Relaxed structures from a DFT study of Hf on Zn's site in MgZnSe2 (P-4m2)

They can include metastable forms and reference structures, such as a clean host or a free molecule. Learned potentials proposed many of the starting structures, and made any amorphous part.

A periodic cell (HfMg24Se48Zn23, charge +1, atomic moments summing to 0.7 μB), relaxed in r2SCAN+rVV10:
96
Lattice="0 8.1612 11.6317 8.1612 -12.2419 0 8.1612 12.2419 0" pbc="T T T"
Se 8.031 -10.199 1.529
Se 8.149 -6.115 1.51
Se 4.096 -2.043 1.514
Se 8.163 -2.039 1.524
Se 12.245 -2.037 1.524
Se 4.201 2.047 1.543
Se 8.192 2.041 1.517
Se 12.211 2.042 1.518
Se 4.09 6.129 1.513
Se 8.162 6.12 1.522
Se 12.24 6.121 1.522
Se 8.152 10.198 1.514
Zn 10.198 -5.981 2.843
Zn 10.206 10.063 2.84
Zn 6.111 -6.113 2.9
Zn 6.134 -2.05 2.906
Zn 10.204 -2.007 2.896
Hf 2.03 2.041 2.911
Zn 10.202 2.04 2.927
Zn 6.13 6.131 2.899
Zn 10.201 6.089 2.898
Zn 6.114 10.194 2.903
Zn 6.256 2.043 2.982
Zn 14.148 2.04 2.982
Se 6.122 -4.083 4.285
Se 10.202 -4.03 4.293
Se 6.126 -0.013 4.302
Se 10.203 0.008 4.297
Se 14.279 -0.013 4.303
Se 6.124 4.098 4.303
Se 10.201 4.072 4.298
Se 14.277 4.096 4.302
Se 2.036 4.209 4.282
Se 10.201 8.113 4.29
Se 6.122 8.161 4.283
Se 10.199 12.114 4.28
Mg 8.156 -4.071 5.812
Mg 4.11 -0.013 5.848
Mg 8.173 -0.002 5.829
Mg 12.231 -0.002 5.831
Mg 8.171 4.088 5.833
Mg 12.229 4.084 5.833
Mg 12.245 8.149 5.811
Mg 4.086 8.172 5.81
Mg 8.156 8.152 5.811
Mg 4.109 4.102 5.852
Mg 16.289 4.099 5.856
Mg 8.13 12.228 5.853
Se 8.163 -2.042 7.346
Se 4.064 2.044 7.328
Se 8.163 2.039 7.345
Se 12.242 2.037 7.348
Se 4.076 6.142 7.348
Se 8.164 6.127 7.347
Se 12.24 6.123 7.346
Se 4.081 10.2 7.348
Se 8.163 10.187 7.343
Se 12.238 10.188 7.338
Se 8.174 14.283 7.333
Se 8.167 -6.102 7.351
Zn 6.121 -2.041 8.712
Zn 10.202 -2.041 8.713
Zn 6.12 2.045 8.71
Zn 10.202 2.043 8.728
Zn 2.042 6.124 8.735
Zn 6.126 6.121 8.718
Zn 10.202 6.12 8.727
Zn 14.277 6.12 8.72
Zn 6.12 10.197 8.72
Zn 10.202 10.197 8.726
Zn 6.121 14.285 8.721
Zn 10.202 14.284 8.738
Se 6.103 0.001 10.089
Se 10.203 -0.012 10.115
Se 2.04 4.084 10.108
Se 6.116 4.08 10.091
Se 10.201 4.079 10.108
Se 14.287 4.081 10.096
Se 2.042 8.176 10.12
Se 6.129 8.161 10.104
Se 10.202 8.161 10.104
Se 14.27 8.166 10.097
Se 6.137 12.241 10.097
Se 10.202 12.241 10.098
Mg 8.142 0.036 11.587
Mg 4.087 4.071 11.619
Mg 8.153 4.095 11.614
Mg 12.247 4.095 11.617
Mg 4.096 8.137 11.603
Mg 16.304 8.129 11.594
Mg 8.168 8.157 11.629
Mg 12.234 8.158 11.629
Mg 8.17 12.247 11.63
Mg 12.234 12.247 11.629
Mg 4.097 12.278 11.596
Mg 8.155 16.312 11.621

A periodic cell (HfMg12Se24Zn11, charge +2), relaxed in HSE06 with forces of up to 0.12 eV/Å left:
48
Lattice="-4.0806 -8.1612 -5.8158 4.0806 -8.1612 5.8158 -8.1612 4.0806 5.8158" pbc="T T T"
Zn -6.259 -6.109 -2.826
Se -2.057 -12.25 -1.533
Se -6.117 -8.159 -1.532
Se -2.046 -8.207 -1.521
Se -6.105 -4.051 -1.531
Se -2.047 -4.02 -1.513
Mg -8.164 -4.125 -0.066
Mg -8.155 -8.156 -0.003
Mg -4.153 -8.154 0.058
Mg -4.15 -4.072 0.07
Se -0.044 -14.275 1.489
Se -4.077 -10.201 1.512
Se -0.02 -10.213 1.512
Se -8.142 -6.102 1.506
Se -4.065 -6.113 1.527
Se -0.012 -6.118 1.521
Se -8.114 -2.019 1.502
Se -4.067 -2.012 1.516
Se -0.016 -2.019 1.51
Zn -10.196 -6.254 2.794
Zn -6.129 -10.188 2.864
Zn -2.063 -10.168 2.897
Zn -6.106 -6.118 2.899
Zn -2.034 -6.107 2.924
Hf -10.204 -2.034 2.899
Zn -2.045 -2.049 2.919
Zn -5.981 -2.022 3.013
Se -6.113 -12.215 4.266
Se -6.117 -8.161 4.265
Se -2.03 -8.155 4.286
Se 2.026 -8.134 4.291
Se -6.124 -4.084 4.289
Se -2.046 -4.071 4.286
Se -6.121 0.039 4.291
Mg -8.156 -8.09 5.729
Mg -4.08 -8.073 5.741
Mg -0.012 -8.139 5.813
Mg -4.072 -4.063 5.808
Mg -0.018 -4.059 5.802
Mg -8.1 -4.075 5.863
Mg -8.095 0.001 5.866
Se -4.076 -6.108 7.329
Se -0.008 -6.099 7.318
Se -4.088 -2.029 7.32
Zn -6.124 -5.97 8.621
Zn -2.034 -6.093 8.705
Zn -6.113 -2.032 8.694
Mg -4.069 -4.139 11.548

A periodic cell (HfMg12Se24Zn11, charge +1, net moment 1 μB), relaxed in HSE06 with forces of up to 0.15 eV/Å left:
48
Lattice="-4.0806 -8.1612 -5.8158 4.0806 -8.1612 5.8158 -8.1612 4.0806 5.8158" pbc="T T T"
Zn -6.249 -6.111 -2.859
Hf -2.051 -6.11 -2.92
Se -2.056 -12.265 -1.539
Se -2.045 -8.283 -1.518
Se -6.117 -8.158 -1.522
Se -6.115 -4.057 -1.523
Se -2.053 -3.939 -1.515
Mg -8.152 -8.156 -0.001
Mg -4.116 -8.161 0.033
Mg -8.158 -4.091 -0.034
Mg -4.116 -4.062 0.04
Se -0.141 -14.27 1.485
Se -4.085 -10.203 1.517
Se -0.023 -10.204 1.497
Se -8.134 -6.109 1.503
Se -4.065 -6.112 1.516
Se -0.012 -6.115 1.497
Se -8.026 -2.019 1.505
Se -4.035 -2.014 1.517
Se 0.006 -2.019 1.498
Zn -10.186 -6.226 2.831
Zn -6.131 -10.192 2.884
Zn -2.055 -10.182 2.897
Zn -6.104 -6.113 2.902
Zn -2.029 -6.108 2.909
Zn -2.011 -2.037 2.908
Zn -5.992 -2.02 2.97
Se -6.122 -12.216 4.291
Se -6.115 -8.159 4.281
Se -2.03 -8.152 4.279
Se 2.019 -8.118 4.282
Se -6.11 -4.079 4.295
Se -2.034 -4.07 4.279
Se -6.118 0.029 4.306
Mg -8.168 -8.122 5.753
Mg -4.069 -8.111 5.771
Mg -0.009 -8.141 5.814
Mg -8.129 -4.078 5.829
Mg -4.062 -4.067 5.805
Mg -0.009 -4.069 5.806
Mg -8.137 0.012 5.834
Se -4.086 -6.105 7.324
Se -0.049 -6.104 7.329
Se -4.084 -2.033 7.323
Zn -2.064 -6.1 8.725
Zn -6.138 -5.994 8.651
Zn -6.123 -2.031 8.69
Mg -4.093 -4.099 11.574

A periodic cell (HfMg12Se24Zn11), relaxed in HSE06:
48
Lattice="-4.0806 -8.1612 -5.8158 4.0806 -8.1612 5.8158 -8.1612 4.0806 5.8158" pbc="T T T"
Zn -6.244 -6.132 -2.832
Se -2.039 -8.028 -1.598
Se -2 -12.201 -1.502
Se -6.11 -8.155 -1.476
Se -6.089 -4.054 -1.534
Se -2.003 -4.055 -1.268
Mg -8.157 -4.121 -0.082
Mg -4.045 -12.217 -0.004
Mg -8.148 -8.14 0.042
Mg -4.048 -8.124 0.016
Mg -0.004 -8.054 -0.007
Mg -4.149 -4.046 0.11
Se -0.176 -14.348 1.453
Se -4.098 -10.179 1.507
Se -0.134 -10.081 1.455
Se -8.158 -6.075 1.516
Se -7.959 -2.088 1.484
Se -4.03 -1.966 1.538
Se -4.075 -6.107 1.555
Se 0.001 -6.101 1.602
Se 0.037 -1.968 1.55
Hf -10.191 -1.677 2.673
Zn -6.159 -10.181 2.84
Zn -2.081 -10.126 2.921
Zn -10.175 -6.104 2.929
Zn -6.122 -6.107 2.898
Zn -1.997 -2.027 2.923
Zn 2.037 -6.164 3.04
Zn -2.043 -6.123 2.968
Zn -5.942 -2.008 3.028
Se 1.979 -8.256 4.196
Se -6.15 -8.153 4.224
Se -6.139 -12.186 4.297
Se -6.111 -4.071 4.307
Se -2.021 -4.047 4.304
Se -6.108 0.051 4.331
Se -2.11 -8.145 4.361
Mg 3.955 -8.227 5.668
Mg 0.042 -8.108 5.751
Mg -4.062 -4.027 5.819
Mg -8.097 -8.102 5.865
Mg -4.199 -8.092 5.87
Mg -8.048 0.017 5.973
Se -0.02 -6.098 7.341
Se -4.011 -6.021 7.322
Se -4.136 -2.008 7.343
Zn -6.164 -7.161 7.83
Zn -2.039 -6.074 8.731

A periodic cell (HfMg12Se24Zn11, charge -1, net moment 1 μB), relaxed in HSE06 with forces of up to 0.18 eV/Å left:
48
Lattice="-4.0806 -8.1612 -5.8158 4.0806 -8.1612 5.8158 -8.1612 4.0806 5.8158" pbc="T T T"
Zn -2 -10.154 -2.83
Zn -6.247 -6.15 -2.826
Se -2.035 -7.982 -1.626
Se -1.926 -12.191 -1.468
Se -6.081 -4.057 -1.534
Se -6.113 -8.171 -1.443
Se -2 -3.971 -1.335
Mg -8.144 -4.081 -0.073
Mg -3.997 -12.238 -0.003
Mg -4.009 -8.123 0
Mg -0.032 -8.053 -0.021
Mg -8.164 -8.139 0.06
Mg 0.037 -4.064 0.126
Mg -4.079 -4.029 0.062
Se -0.254 -14.368 1.441
Se -0.155 -10.076 1.446
Se -4.093 -10.189 1.492
Se -8.175 -6.055 1.505
Se -4.05 -6.089 1.526
Se -7.889 -2.089 1.491
Se 0.011 -6.1 1.596
Se -4.006 -1.968 1.553
Se 0.067 -1.973 1.555
Hf -10.217 -1.702 2.582
Zn -6.159 -10.199 2.818
Zn -6.114 -6.075 2.848
Zn -2.077 -10.114 2.935
Zn -1.967 -2.026 2.925
Zn -2.035 -6.146 2.97
Zn -5.947 -2.025 3.028
Zn 2.032 -6.138 3.065
Se -6.146 -8.138 4.127
Se 1.944 -8.247 4.189
Se -6.152 -12.175 4.322
Se -6.101 -4.09 4.33
Se -1.989 -4.057 4.311
Se -2.165 -8.144 4.397
Se -6.12 0.04 4.354
Mg 3.92 -8.228 5.675
Mg 0.012 -8.11 5.762
Mg -4.04 -4.05 5.821
Mg -7.962 -8.143 5.911
Mg -4.331 -8.147 5.919
Se -4.014 -6.035 7.329
Se -4.151 -2.027 7.338
Se -0.051 -6.102 7.366
Zn -6.184 -7.163 7.868
Zn -2.067 -6.077 8.761

A periodic cell (HfMg12Se24Zn11, charge -2, net moment 2 μB), relaxed in HSE06:
48
Lattice="-4.0806 -8.1612 -5.8158 4.0806 -8.1612 5.8158 -8.1612 4.0806 5.8158" pbc="T T T"
Zn -6.225 -6.155 -2.865
Zn -1.984 -10.151 -2.808
Se -2.039 -7.976 -1.632
Se -6.075 -4.061 -1.561
Se -1.897 -12.19 -1.442
Se -6.114 -8.166 -1.44
Se -1.993 -3.954 -1.302
Mg -8.124 -4.078 -0.069
Mg -3.981 -12.238 -0.001
Mg -4 -8.125 -0.005
Mg -0.041 -8.044 -0.04
Mg -4.079 -4.016 0.047
Mg -8.166 -8.142 0.058
Mg 0.045 -4.064 0.114
Se -0.311 -14.431 1.378
Se -0.193 -10.046 1.434
Se -4.108 -10.188 1.495
Se -8.166 -6.064 1.503
Se -4.048 -6.08 1.52
Se -7.849 -2.123 1.469
Se 0.016 -6.095 1.599
Se -3.985 -1.962 1.55
Se 0.087 -1.992 1.563
Hf -10.243 -1.666 2.538
Zn -6.166 -10.189 2.841
Zn -2.084 -10.086 2.939
Zn -6.107 -6.077 2.856
Zn -1.948 -2.016 2.918
Zn -2.035 -6.156 2.972
Zn -5.957 -2.021 2.993
Zn 2.031 -6.127 3.079
Se -6.145 -8.13 4.135
Se 1.919 -8.257 4.165
Se -6.147 -12.179 4.328
Se -6.086 -4.081 4.331
Se -1.971 -4.053 4.303
Se -6.112 0.044 4.341
Se -2.209 -8.131 4.42
Mg 3.901 -8.266 5.658
Mg -0.009 -8.115 5.748
Mg -4.021 -4.045 5.816
Mg -7.91 -8.182 6.001
Mg -4.401 -8.182 6.019
Se -4.006 -6.006 7.33
Se -4.151 -2.024 7.342
Se -0.056 -6.108 7.352
Zn -6.201 -7.17 7.906
Zn -2.068 -6.063 8.748

A periodic cell (HfMg12Se24Zn11, charge -4), relaxed in HSE06 with forces of up to 0.15 eV/Å left:
48
Lattice="-4.0806 -8.1612 -5.8158 4.0806 -8.1612 5.8158 -8.1612 4.0806 5.8158" pbc="T T T"
Hf -2.079 -6.14 -2.355
Zn -4.858 -6.118 -2.065
Se -2.084 -3.619 -1.754
Se -2.073 -8.678 -1.741
Se -1.976 -12.242 -1.462
Se -6.007 -8.311 -1.508
Se -6.066 -3.98 -1.485
Mg -0.265 -4.501 -0.181
Mg -3.814 -7.729 -0.112
Mg -0.361 -7.666 -0.123
Mg -8.146 -4.111 -0.097
Mg -3.857 -4.355 -0.046
Mg -4.033 -12.237 0.104
Mg 0.03 -12.18 0.097
Se -0.12 -9.949 1.342
Se -0.03 -2.288 1.285
Se 0.12 -14.33 1.387
Se -4.015 -10.032 1.438
Se -8.075 -6.202 1.379
Se -8.394 -2.095 1.375
Se -4.049 -2.233 1.469
Se -4.104 -6.103 1.847
Se 0.099 -6.079 1.829
Zn -10.22 -6.461 2.558
Zn -2.035 -2.055 2.743
Zn -6.029 -10.184 2.831
Zn -2.027 -10.16 2.905
Zn -6.204 -6.088 3.037
Zn -1.996 -6.099 3.101
Zn -7.426 -2.04 3.672
Se -6.092 -12.274 4.166
Se -6.164 -8.2 4.312
Se 2.106 -8.159 4.337
Se -6.164 0.059 4.283
Se -1.976 -8.191 4.407
Se -6.239 -4.116 4.449
Se -1.963 -3.989 4.358
Mg -4.037 -0.066 5.637
Mg -4.084 -4.008 5.723
Mg -4.1 -8.194 5.797
Mg -8.05 3.979 5.793
Mg 0.08 -8.269 5.974
Se -4.057 -6.07 7.202
Se 0.108 -6.144 7.338
Se -4.055 -2.016 7.326
Zn -6.192 -5.792 8.405
Zn -1.954 -6.178 8.57
Zn -5.995 -2.038 8.877

A periodic cell (HfMg12Se24Zn11, charge -3, net moment 1 μB), relaxed in HSE06 with forces of up to 0.15 eV/Å left:
48
Lattice="-4.0806 -8.1612 -5.8158 4.0806 -8.1612 5.8158 -8.1612 4.0806 5.8158" pbc="T T T"
Hf -2.064 -6.141 -2.417
Zn -4.837 -6.111 -2.037
Se -2.05 -8.614 -1.578
Se -6.084 -8.282 -1.563
Se -2.068 -3.681 -1.584
Se -1.989 -12.26 -1.482
Se -6.121 -3.992 -1.533
Mg -4.006 -7.918 -0.104
Mg -0.116 -7.838 -0.125
Mg -8.175 -4.11 -0.107
Mg -4.028 -4.184 -0.017
Mg -4.042 -12.261 0.083
Se 0.131 -14.31 1.393
Se -0.059 -10.028 1.393
Se -8.083 -6.175 1.4
Se 0.017 -2.207 1.356
Se -8.379 -2.09 1.377
Se -4.048 -10.085 1.452
Se -4.111 -2.157 1.532
Se -4.024 -6.108 1.705
Se 0.031 -6.098 1.736
Zn -10.186 -6.386 2.663
Zn -2.053 -2.073 2.737
Zn -6.073 -10.199 2.837
Zn -2.034 -10.151 2.886
Zn -6.124 -6.118 2.935
Zn 2.107 -6.125 3.002
Zn -2.008 -6.109 3.106
Zn -7.406 -2.036 3.687
Se -6.124 -12.267 4.174
Se -6.121 0.067 4.238
Se -6.143 -8.183 4.265
Se 2.067 -8.141 4.334
Se -6.13 -4.129 4.325
Se -1.969 -4.006 4.339
Se -1.986 -8.191 4.39
Mg -4.067 -4.034 5.743
Mg -8.241 -0.283 5.662
Mg -4.056 -0.049 5.667
Mg -4.105 -8.189 5.786
Mg -8.083 4.011 5.785
Mg -8.117 -8.114 5.86
Mg 0.052 -8.233 5.979
Se -4.08 -6.094 7.231
Se 0.11 -6.127 7.349
Se -4.088 -2.022 7.312
Zn -6.164 -5.872 8.518
Zn -1.958 -6.144 8.552

A periodic cell (HfMg12Se24Zn11, net moment 2 μB), relaxed in HSE06 with forces of up to 0.14 eV/Å left:
48
Lattice="-4.0806 -8.1612 -5.8158 4.0806 -8.1612 5.8158 -8.1612 4.0806 5.8158" pbc="T T T"
Mg -4.053 -8.185 -5.759
Zn -6.096 -6.128 -2.916
Hf -1.843 -6.131 -2.571
Se -1.998 -12.261 -1.473
Se -2.164 -8.452 -1.5
Se -6.106 -8.18 -1.539
Se -6.109 -4.073 -1.536
Se -2.164 -3.807 -1.51
Mg -4.061 -12.245 0.017
Mg -8.151 -4.096 -0.028
Mg 0.035 -12.217 0.055
Mg -4.157 -8.204 0.078
Mg -4.151 -4.053 0.075
Se -0.035 -10.057 1.4
Se 0.003 -2.186 1.396
Se -8.12 -6.131 1.506
Se -4.046 -6.128 1.53
Se -8.056 -2.056 1.511
Se 0.091 -14.282 1.589
Se -4.084 -10.233 1.574
Se 0.038 -6.122 1.644
Se -4.015 -2.017 1.55
Zn -10.228 -6.313 2.765
Zn -6.128 -10.213 2.938
Zn -1.991 -10.178 2.889
Zn -6.096 -6.13 2.929
Zn -1.945 -2.07 2.884
Zn -6.037 -2.038 2.935
Zn -2.019 -6.12 2.962
Se -6.129 -12.246 4.321
Se -6.115 -8.169 4.316
Se -2.029 -8.173 4.326
Se 2.076 -8.131 4.341
Se -6.09 -4.088 4.295
Se -2.022 -4.07 4.322
Se -6.106 0.001 4.298
Mg -8.221 -3.833 5.673
Mg -8.229 -0.247 5.679
Mg -4.076 -8.156 5.82
Mg 0.019 -8.153 5.834
Mg -4.066 -4.075 5.83
Mg -4.064 -0.01 5.8
Se -4.075 -6.117 7.344
Se -4.067 -2.033 7.346
Se 0.008 -6.119 7.357
Zn -6.19 -5.928 8.596
Zn -2.035 -6.121 8.744
Zn -6.066 -2.034 8.787

A periodic cell (HfMg12Se24Zn11, charge +2), relaxed in DD-RSH-CAM:
48
Lattice="-4.0806 -8.1612 -5.8158 4.0806 -8.1612 5.8158 -8.1612 4.0806 5.8158" pbc="T T T"
Zn -6.257 -6.109 -2.828
Se -2.057 -12.249 -1.516
Se -6.117 -8.159 -1.518
Se -2.046 -8.204 -1.505
Se -6.104 -4.049 -1.516
Se -2.048 -4.022 -1.498
Mg -8.162 -4.127 -0.067
Mg -8.154 -8.156 -0.004
Mg -4.156 -8.155 0.058
Mg -4.15 -4.072 0.07
Se -0.043 -14.273 1.474
Se -4.076 -10.201 1.495
Se -0.022 -10.212 1.498
Se -8.142 -6.103 1.491
Se -4.065 -6.115 1.513
Se -0.011 -6.117 1.507
Se -8.116 -2.02 1.487
Se -4.068 -2.013 1.499
Se -0.018 -2.019 1.496
Zn -10.196 -6.251 2.797
Zn -6.129 -10.188 2.863
Zn -2.064 -10.168 2.899
Zn -6.106 -6.118 2.898
Zn -2.034 -6.107 2.925
Hf -10.204 -2.03 2.902
Zn -2.046 -2.049 2.919
Zn -5.983 -2.022 3.01
Se -6.113 -12.214 4.281
Se -6.116 -8.162 4.28
Se -2.03 -8.155 4.302
Se 2.025 -8.136 4.308
Se -6.124 -4.085 4.303
Se -2.046 -4.072 4.301
Se -6.121 0.039 4.305
Mg -8.156 -8.087 5.728
Mg -4.079 -8.071 5.741
Mg -0.012 -8.139 5.814
Mg -4.071 -4.064 5.808
Mg -0.019 -4.06 5.801
Mg -8.097 -4.074 5.863
Mg -8.094 0.001 5.866
Se -4.076 -6.108 7.315
Se -0.006 -6.099 7.302
Se -4.089 -2.029 7.304
Zn -6.125 -5.974 8.622
Zn -2.033 -6.093 8.704
Zn -6.113 -2.032 8.697
Mg -4.071 -4.14 11.547

A periodic cell (HfMg12Se24Zn11, charge +1, net moment 1 μB), relaxed in DD-RSH-CAM with forces of up to 0.12 eV/Å left:
48
Lattice="-4.0806 -8.1612 -5.8158 4.0806 -8.1612 5.8158 -8.1612 4.0806 5.8158" pbc="T T T"
Zn -6.245 -6.11 -2.862
Hf -2.05 -6.11 -2.92
Se -2.056 -12.264 -1.523
Se -2.045 -8.275 -1.508
Se -6.116 -8.156 -1.508
Se -6.114 -4.059 -1.509
Se -2.053 -3.948 -1.504
Mg -8.151 -8.155 -0.002
Mg -4.114 -8.162 0.031
Mg -8.156 -4.089 -0.033
Mg -4.115 -4.061 0.038
Se -0.131 -14.27 1.475
Se -4.084 -10.203 1.502
Se -0.022 -10.205 1.482
Se -8.136 -6.107 1.489
Se -4.064 -6.112 1.498
Se -0.013 -6.115 1.48
Se -8.036 -2.02 1.495
Se -4.036 -2.014 1.502
Se 0.006 -2.018 1.483
Zn -10.187 -6.222 2.835
Zn -6.13 -10.192 2.884
Zn -2.054 -10.183 2.898
Zn -6.103 -6.114 2.902
Zn -2.03 -6.108 2.909
Zn -2.011 -2.035 2.908
Zn -5.997 -2.02 2.966
Se -6.121 -12.215 4.309
Se -6.115 -8.159 4.299
Se -2.03 -8.152 4.294
Se 2.018 -8.12 4.298
Se -6.111 -4.079 4.308
Se -2.034 -4.07 4.294
Se -6.118 0.029 4.32
Mg -8.169 -8.124 5.755
Mg -4.068 -8.113 5.773
Mg -0.009 -8.141 5.815
Mg -8.131 -4.079 5.826
Mg -4.063 -4.068 5.805
Mg -0.009 -4.07 5.807
Mg -8.139 0.014 5.832
Se -4.088 -6.106 7.31
Se -0.047 -6.104 7.314
Se -4.084 -2.032 7.308
Zn -2.064 -6.099 8.725
Zn -6.138 -5.999 8.655
Zn -6.124 -2.032 8.69
Mg -4.094 -4.096 11.576

A periodic cell (HfMg12Se24Zn11), relaxed in DD-RSH-CAM:
48
Lattice="-4.0806 -8.1612 -5.8158 4.0806 -8.1612 5.8158 -8.1612 4.0806 5.8158" pbc="T T T"
Zn -2.015 -10.176 -2.869
Zn -6.239 -6.134 -2.838
Se -2.045 -7.996 -1.602
Se -1.999 -12.211 -1.487
Se -6.108 -8.155 -1.461
Se -6.083 -4.053 -1.526
Se -2.004 -4.063 -1.248
Mg -8.148 -4.13 -0.08
Mg -4.047 -12.216 -0.003
Mg -8.151 -8.139 0.041
Mg -4.041 -8.127 0.012
Mg -0.018 -8.05 -0.014
Mg -4.146 -4.05 0.11
Mg 0.11 -4.064 0.156
Se -0.17 -14.363 1.436
Se -0.145 -10.085 1.426
Se -4.097 -10.178 1.496
Se -8.162 -6.079 1.51
Se -4.076 -6.112 1.541
Se -7.968 -2.093 1.47
Se -4.033 -1.965 1.52
Se 0.042 -1.97 1.54
Se 0.006 -6.104 1.587
Hf -10.2 -1.658 2.657
Zn -6.155 -10.181 2.848
Zn -2.078 -10.122 2.924
Zn -6.122 -6.103 2.903
Zn -1.998 -2.024 2.92
Zn 2.038 -6.181 3.036
Zn -2.043 -6.125 2.966
Zn -5.95 -2.009 3.021
Se 1.98 -8.291 4.193
Se -6.149 -8.15 4.241
Se -6.134 -12.187 4.318
Se -6.117 -4.067 4.328
Se -2.019 -4.046 4.314
Se -6.112 0.052 4.34
Se -2.108 -8.145 4.381
Mg 3.955 -8.243 5.662
Mg 0.047 -8.114 5.745
Mg -4.059 -4.018 5.816
Mg -8.098 -8.115 5.867
Mg -4.198 -8.098 5.873
Se -0.017 -6.101 7.322
Se -4.002 -6.02 7.299
Se -4.134 -2.005 7.333
Zn -6.166 -7.094 7.887
Zn -2.037 -6.071 8.732

A periodic cell (HfMg12Se24Zn11, charge -1, net moment 1 μB), relaxed in DD-RSH-CAM:
48
Lattice="-4.0806 -8.1612 -5.8158 4.0806 -8.1612 5.8158 -8.1612 4.0806 5.8158" pbc="T T T"
Zn -1.994 -10.163 -2.827
Zn -6.247 -6.15 -2.831
Se -2.042 -7.99 -1.612
Se -6.078 -4.057 -1.523
Se -1.928 -12.206 -1.447
Se -6.114 -8.168 -1.43
Se -1.992 -3.972 -1.318
Mg -8.139 -4.085 -0.069
Mg -4.001 -12.237 -0.001
Mg -4.014 -8.122 0.005
Mg -0.032 -8.045 -0.024
Mg -8.164 -8.141 0.059
Mg 0.046 -4.062 0.13
Mg -4.078 -4.026 0.061
Se -0.265 -14.381 1.411
Se -0.174 -10.068 1.424
Se -4.092 -10.189 1.48
Se -8.169 -6.061 1.49
Se -4.051 -6.086 1.513
Se -7.891 -2.09 1.475
Se -4.005 -1.967 1.534
Se 0.067 -1.978 1.547
Se 0.01 -6.097 1.589
Hf -10.227 -1.706 2.562
Zn -6.158 -10.2 2.82
Zn -2.082 -10.109 2.941
Zn -6.113 -6.074 2.853
Zn -1.969 -2.023 2.924
Zn -2.039 -6.148 2.974
Zn -5.948 -2.025 3.019
Zn 2.035 -6.15 3.058
Se -6.143 -8.14 4.142
Se 1.941 -8.27 4.194
Se -6.147 -12.175 4.337
Se -6.099 -4.086 4.343
Se -1.987 -4.056 4.32
Se -2.172 -8.142 4.418
Se -6.117 0.04 4.361
Mg 3.92 -8.245 5.669
Mg 0.007 -8.115 5.757
Mg -4.036 -4.045 5.817
Mg -7.958 -8.143 5.919
Mg -4.335 -8.145 5.93
Se -0.046 -6.106 7.343
Se -4.002 -6.027 7.313
Se -4.149 -2.027 7.323
Zn -6.189 -7.099 7.91
Zn -2.059 -6.075 8.76

A periodic cell (HfMg12Se24Zn11, charge -3, net moment 1 μB), relaxed in DD-RSH-CAM with forces of up to 0.11 eV/Å left:
48
Lattice="-4.0806 -8.1612 -5.8158 4.0806 -8.1612 5.8158 -8.1612 4.0806 5.8158" pbc="T T T"
Hf -2.064 -6.139 -2.388
Zn -4.891 -6.112 -2.074
Se -2.048 -8.628 -1.572
Se -2.079 -3.659 -1.567
Se -1.99 -12.268 -1.464
Se -6.088 -8.293 -1.548
Se -6.128 -3.983 -1.519
Mg -3.999 -7.912 -0.115
Mg -0.12 -7.831 -0.133
Mg -8.18 -4.111 -0.106
Mg -4.034 -4.187 -0.017
Mg -4.035 -12.257 0.087
Se 0.002 -2.211 1.34
Se 0.129 -14.314 1.377
Se -4.049 -10.079 1.437
Se -0.058 -10.026 1.379
Se -8.087 -6.175 1.391
Se -8.377 -2.087 1.365
Se -4.132 -2.157 1.521
Se -4.024 -6.112 1.694
Se 0.034 -6.098 1.725
Zn -10.197 -6.399 2.662
Zn -2.065 -2.079 2.74
Zn -6.07 -10.194 2.838
Zn -2.034 -10.148 2.88
Zn -6.126 -6.112 2.933
Zn 2.108 -6.131 3.009
Zn -2.007 -6.11 3.102
Zn -7.343 -2.04 3.648
Se -6.125 -12.267 4.183
Se -6.14 -8.176 4.276
Se -6.114 0.074 4.265
Se -1.985 -8.19 4.4
Se 2.058 -8.143 4.359
Se -6.119 -4.137 4.354
Se -1.961 -4.01 4.356
Mg -4.052 -4.034 5.748
Mg -8.251 -0.292 5.652
Mg -4.051 -0.051 5.675
Mg -4.1 -8.186 5.781
Mg -8.09 4.006 5.782
Mg -8.118 -8.112 5.86
Mg 0.044 -8.23 5.984
Se -4.066 -6.095 7.22
Se 0.131 -6.122 7.343
Se -4.088 -2.024 7.304
Zn -6.159 -5.861 8.515
Zn -1.945 -6.147 8.557

A periodic cell (HfMg12Se24Zn11, charge -4), relaxed in DD-RSH-CAM with forces of up to 0.13 eV/Å left:
48
Lattice="-4.0806 -8.1612 -5.8158 4.0806 -8.1612 5.8158 -8.1612 4.0806 5.8158" pbc="T T T"
Hf -2.08 -6.136 -2.328
Zn -4.914 -6.121 -2.104
Se -2.094 -3.599 -1.753
Se -2.077 -8.683 -1.746
Se -6.01 -8.318 -1.498
Se -6.072 -3.977 -1.471
Se -1.973 -12.247 -1.439
Mg -0.278 -4.513 -0.191
Mg -3.809 -7.72 -0.12
Mg -0.368 -7.656 -0.131
Mg -8.148 -4.111 -0.095
Mg -3.855 -4.367 -0.049
Mg -4.028 -12.236 0.108
Mg 0.031 -12.176 0.103
Se -0.124 -9.946 1.334
Se -0.046 -2.29 1.27
Se 0.12 -14.334 1.376
Se -4.012 -10.033 1.427
Se -8.08 -6.202 1.369
Se -8.395 -2.091 1.363
Se -4.062 -2.236 1.458
Se -4.111 -6.108 1.844
Se 0.111 -6.08 1.821
Zn -10.231 -6.478 2.557
Zn -2.044 -2.065 2.749
Zn -6.026 -10.176 2.831
Zn -2.028 -10.158 2.907
Zn -6.216 -6.079 3.039
Zn -1.992 -6.103 3.092
Zn -7.367 -2.045 3.632
Se -6.089 -12.271 4.174
Se -6.164 -8.191 4.325
Se -6.156 0.06 4.307
Se -1.976 -8.188 4.421
Se 2.1 -8.161 4.363
Se -1.955 -3.999 4.373
Se -6.231 -4.117 4.477
Mg -4.031 -0.067 5.64
Mg -4.069 -4.005 5.723
Mg -4.097 -8.189 5.793
Mg -8.053 3.974 5.791
Mg 0.071 -8.269 5.978
Se -4.042 -6.066 7.189
Se 0.123 -6.142 7.334
Se -4.054 -2.015 7.316
Zn -6.188 -5.774 8.397
Zn -1.946 -6.18 8.578
Zn -5.987 -2.042 8.887
